Simulation summary

## caesium cyanate (CsOCN) (Ima2, no. 46)
DFT-r2SCAN results
MCIA on GaN(0001) (mismatch ≤ 2%): 228 Å²
in-plane strain for the best simple epitaxial match to (0001)-oriented GaN: 6.5 %

## delta′-Ti2N (I41/amd)
DFT-r2SCAN results
MCIA on GaN(0001) (mismatch ≤ 2%): 140 Å²
in-plane strain for the best simple epitaxial match to (0001)-oriented GaN: 7.8 %

## tetragonal sodium metaniobate (P4/mbm, no. 127)
DFT-r2SCAN results
MCIA on GaN(0001) (mismatch ≤ 2%): 53 Å²
in-plane strain for the best simple epitaxial match to (0001)-oriented GaN: 5.8 %

## potassium hexafluoroniobate(V) (KNbF6) (P42/mcm, no. 132)
DFT-r2SCAN results
MCIA on GaN(0001) (mismatch ≤ 2%): 176 Å²
in-plane strain for the best simple epitaxial match to (0001)-oriented GaN: 21.0 %